Calculated properties

Task: estimate the GGA-PBE result for InGaSb2 in Cm.
Answer: energy of formation -0.11 eV/atom

Task: estimate the HSE result for cubic Y2O3 in Ia-3.
Answer: theoretical band gap 5.74 eV
As measured, Y2O3 (Ia-3) has a band gap of 5.7 eV.

Task: estimate the PET-MAD-S 1.6 (machine-learned potential) result for Sn$_3$GeO$_8$ in #121.
Answer: volume 10.9 Å³/atom

Task: estimate the r²SCAN result for FeZrSr$_2$O$_6$ in #225.
Answer: density of states within about 0.2 eV of the Fermi level 0.379 states/eV per atom, spin polarisation near the Fermi level -99.99 % and largest spin moment on one atom 1.767 μB

Task: estimate the GGA-PBEsol result for LaH$_2$F in #191 (-2% strain applied along the [11-20] axis).
Answer: lattice constant a 4.142 Å, lattice constant c 4.616 Å, density 3.924 g/cm³, mean distance to the nearest neighbour 2.326 Å, shortest distance from F to its first shell of neighbours 2.308 Å and longest distance from F to its first shell of neighbours 2.308 Å

Task: estimate the GGA-PBEsol result for Li2ZrN2 in P-3m1 (+3% uniaxial strain along [11-20]).
Answer: mean transverse strain -0.572 %

Task: estimate the GGA-PBEsol result for Ga$_3$In$_2$P$_5$ in #160 (2 GPa).
Answer: lowest optical phonon at the zone centre (negative if imaginary) 41.08 cm⁻¹

Task: estimate the r2SCAN+rVV10+SOC result for SnGeSeTe in #160.
Answer: mean electron mass 0.22 m_e